Calculated properties

Q: What does r2SCAN with spin-orbit coupling give for SnSbTe (P-3m1)?
A: The signed inversion gap at the r2SCAN level (positive if normal, negative if inverted) is -0.75 eV.